Crystal, Theory, Energy of formation [eV/atom]
zinc blende SiSn, optB88-vdW, 0.17